| Compound | Symmetry | Theory | Remark | Magnetic moment [μB/atom] |
|---|---|---|---|---|
| Mg2TiH6 | I4/mmm | DFT-r2SCAN | - | 0.00 |
| orthorhombic MgZrF6 | Imma | DFT-r2SCAN | - | 0.00 |
| defect pyrochlore KTaO3 | - | DFT-r2SCAN | - | 0.00 |
| orthorhombic Cs3Ni2O5 | Cmmm | DFT-r2SCAN | the magnetic order is undecided | 0.30 |
| tetragonal Sr2CuSi2O7 | P-421m | DFT-r2SCAN | - | 0.00 |
| Li3VTe2O9 | P-1 | r²SCAN+U | - | 0.00 |
| orthorhombic ordered NiSeBr0.5Cl0.5 | Pmm2 | r²SCAN+rVV10 | - | 0.00 |
| orthorhombic GdPtCu2Zn2 | Imm2 | r²SCAN+rVV10 | - | 0.00 |